Computed values

first transition state in the aqueous oxidation of the Al-Sb bond of AlCl2(H2O)-SbH2 (a cluster model of AlSb) by H2O2, 3 further explicit waters, etchant at 1 mol/L, multistep oxidation; at this point: Al-O forms; B3LYP-D4/C-PCM; Al–Sb distance to the leaving group 2.662 angstrom; modulus of the imaginary frequency ωi 74 1/cm; bond-forming Al–O distance 2.529 angstrom; angle of the bond being formed to the leaving-group bond 81 degrees